First-principles data

1. GaN, interstitial Ta atom (Ta_{i}), charge +3, atom: Ta with 5 N at 1.97 to 2.72 Å and 1 Ga at 2.42 Å, part of the defect: HSE06 ΔSCF on r²SCAN geometries (remark: such values missed their lab check, which had only other elements; metastable, as the same atoms form a lower defect; the frozen core may make Ta's shifts 10 to 20% too large) core-level Ta 4f binding-energy shift (relative to Ta on Ga's site at charge +2) -0.52 eV